Calculated properties

At the DFT-r2SCAN level, Hf15VO32 (space group P1) (remark: the magnetic order is undecided) shows a maximum local magnetic moment of 0.81 μB, a magnetic polarization J of 0.02 T and an energetic preference for ferromagnetism over the lowest-lying alternative ordering of 0.0 meV per magnetic atom.
According to DFT-r2SCAN, cubic Gd3Sn (space group Pm-3m) has a maximum local magnetic moment of 7.64 μB, a magnetic polarization J of 2.39 T, a spin polarization ratio at the Fermi energy (absolute value) of 46 % and an energetic preference for ferromagnetism over the lowest-lying alternative ordering of 51 meV per magnetic atom.
According to r2SCAN+rVV10, Ag16Sn7MoTe16Se8 (space group Pm) (no spin) has a ρ of 6.01 g/cm3 and an E_coh per atom of 3.10 eV atom⁻¹.
At the r2SCAN+D4 level, La2TeI2 (space group R-3m) shows a ρ of 5.58 g/cm3, an E_hull (compound itself excluded from the hull) of -8 meV per atom and a N(EF) of 0.51 per eV per atom.
At the RPBE level, the (0001) hexagonal Ti2ZnN surface (space group P6_3/mmc) (slab: large) shows an energy of hydrogen adsorption with the revised Perdew–Burke–Ernzerhof (RPBE) functional of -1.26 eV, an OH adsorption energy (RPBE) of -2.248 eV and a difference in adsorption energy (H minus OH) calculated with the RPBE functional of 0.98 eV.
At the DFT-r2SCAN level, Ru2Ir (space group I4/mmm) shows a calculated E_gap of 0.00 eV.
At the DFT-r2SCAN level, the (112) surface of Cu2InGaSe4 (space group I-4) (remark: may be polar) shows a surface energy σ of 0.57 J/m^2.
At the r2SCAN, from the Fermi surface level, Ni6GaSi (space group P4/mmm) shows a mean intraband plasma frequency of 2.65 eV.